First-principles data

[optB86b-vdW] Ti2ZrCo3 (P4/mmm): density of states N(E) averaged over approximately E_F ± 0.4 eV = 0.950 states/eV per atom
[vdW-DF2] HfNb2WC4 (hafnium niobium tungsten carbide) (#8): density of states N(E) averaged over approximately E_F ± 0.4 eV = 0.378 states/eV per atom
[HISS] Ca3ZrTa3N8 (calcium zirconium tantalum nitride) (#166): density of states N(E) averaged over approximately E_F ± 0.4 eV = 0.134 states/eV per atom
[TM] Fe-Co-Pt-Ni compound Fe6Co3PtNi2 (#123), Zn-on-Fe substitution (site 2 of 3), 8.33% Zn: density of states N(E) averaged over approximately E_F ± 0.4 eV = 0.813 states/eV per atom, spin polarization around the Fermi energy = -60.68 %, cell spin magnetic moment = 43.59 Bohr magnetons, largest local magnetic moment (spin contribution) = 2.828 Bohr magnetons
[MS-B86bl] Hf10Ga6C (hafnium gallium carbide) (#162): density of states N(E) averaged over approximately E_F ± 0.4 eV = 0.665 states/eV per atom
[HSE12s] Sr-Y-Zn compound SrY3Zn4 (#123), neutral missing Sr atom, 32-atom cell: density of states N(E) averaged over approximately E_F ± 0.4 eV = 0.647 states/eV per atom
[optB88-vdW] Ti-Ru-Ir-Sn compound TiRuIrSn (#119), neutral antisite Ru on the Sn sublattice, 32-atom cell: density of states N(E) averaged over approximately E_F ± 0.4 eV = 0.406 states/eV per atom
[DFT (LDA)] Zr2Si (zirconium silicide) (#140): density of states N(E) averaged over approximately E_F ± 0.4 eV = 0.590 states/eV per atom